| Compound | Case | Functional | Remark | Result |
|---|---|---|---|---|
| reaction Rh(acac)(cod)* → Rh(cod)* + acac* on Rh(211) precovered with 7.9 NH per nm² | 1.78 nm² cell, acac: acetylacetonate, cod: 1,5-cyclooctadiene | r²SCAN+rVV10//rev-vdW-DF2 | the same calculation in rev-vdW-DF2 missed its lab check on clean surfaces' barriers; the clean surface was searched harder than the layer; the slab's lower magnetic state isn't used; it binds differently on the clean surface | coverage-induced shift of the transition-state energy from its clean-surface value, both relative to the gas phase 3.29 eV |
| alpha-Ga₂O₃ | magnesium atom occupying a gallium lattice site, in the q = +1 charge state | DFT-PBEsol | - | shortest Mg–O interatomic distance 1.91 Å; spring constant for stretching between magnesium and the closest oxygen atom 8.8 eV/Å²; 2nd shortest Mg-O interatomic distance around Mg 1.97 Å; Mg–O stretching force constant for the 2nd nearest O atom 7.2 eV/Å²; separation between magnesium and its 3rd closest neighbouring oxygen atom 1.99 Å; Mg–O stretching force constant for the 3rd nearest O atom 5.4 eV/Å² |
| amorphous In-Ga-Zn oxide (In:Ga:Zn = 10:1:1) | In atom (bonded to 5 O; 3.25 Å from the defect) at interstitial H (charge +1; as a hydroxyl; nearest metals In at 2.5 Å, In at 2.6 Å, In at 2.6 Å, In at 2.7 Å and In at 3.2 Å) | LAK on r²SCAN geometries | such values missed their lab check, which had only other elements; a learned potential made the glass | quadrupole coupling constant C_Q of ¹¹⁵In 248 MHz |
| amorphous 5:1:3 indium-gallium-zinc oxide | O atom (bonded to 2 In, 1 Ga and 1 Zn; 3.10 Å from the defect) at an O vacancy with one H 3.8 Å away (charge -1; as H on metal; the missing O was bonded to 1 Ga and 2 Zn; the metals nearest to the vacant site are In at 1.6 Å, In at 1.8 Å, Zn at 1.9 Å, Zn at 3.5 Å and In at 3.6 Å) | HSE06 on r²SCAN geometries | such values missed their lab check; a learned potential made the glass; it may ionize in a larger cell; metals trap two of the electrons, and in HSE06 such forms are almost never as stable as charge +1 | oxygen-17 quadrupolar coupling C_Q 1.98 MHz |